According to r²SCAN+rVV10, In3S4 in Fd-3m has an E_f of -0.7 eV per atom.
According to DFT (r2SCAN), LiSrAlH6 in F-43m has an E_f of -0.4 eV per atom.
According to DFT (r2SCAN), CsCu4SeS2 in P4/mmm has an E_f of -0.5 eV per atom.
At the r²SCAN+D4 level, ScBr3 in R-3 shows an E_f of -2.0 eV per atom. In experiments on it, the formation enthalpy is -743.1 kJ/mol (298 K).
According to hybrid DFT (HSE06), NaLi2BN2 in I4/mmm has an E_f of -0.8 eV per atom.
According to DFT (r2SCAN), Na7Ca5O4 in R-3m has an E_f of -1.5 eV per atom.
At the DFT (r2SCAN) level, TiVC in R3m shows an E_f of -0.6 eV per atom.
According to r²SCAN+rVV10, CaMgGe in P4/nmm has an E_f of -0.6 eV per atom.
At the DFT (r2SCAN) level, La2Th in Immm shows an E_f of 0.0 eV per atom.
According to DFT (r2SCAN), SrIrSn2 in Cmcm has an E_f of -0.6 eV per atom.
According to r²SCAN+rVV10, CsInBi in P4/nmm has an E_f of -0.4 eV per atom.
At the DFT (r2SCAN) level, CsKAsP2 in Fmmm shows an E_f of -0.6 eV per atom.